Calculated properties

monolayer MoS2 on a polar monolayer of α-In2Se3 (√7×√7 on 2×2 cells, rotated by 19°, the polar layer strained to fit, the polar layer's dipole away from MoS2, which lies on its sixfold side) was studied in optB86b-vdW (remark: not checked against measurements), where its E_VBM(MoS2) − E_vac(below the polar layer) equals -5.107 eV, its conduction band offset of MoS2 relative to the polar layer equals 1.352 eV and its conduction-band minimum (CBM) energy of MoS2, with the vacuum level below the polar layer set to zero equals -3.343 eV.